Q: What does r2SCAN give for Ba1 Cu2 Si1 Te4 in #23?
A: The strong optical absorption onset E$_{onset}$ at 10 μm⁻¹ is 2.147 eV, the reflectivity at 589 nm is 30.23 %, the n at 589 nm is 3.379, the extinction coefficient at 589 nm is 0.444, the n at 193 nm is 1.512 and the extinction coefficient at 193 nm is 2.042.

Task: estimate the LDA result for Li2 Mg1 S4 Si1 in #121.
Answer: strong optical absorption onset E$_{onset}$ at 10 μm⁻¹ 4.090 eV, reflectivity at 589 nm 16.28 %, n at 589 nm 2.353, extinction coefficient at 589 nm 0.000, n at 193 nm 2.410 and extinction coefficient at 193 nm 1.283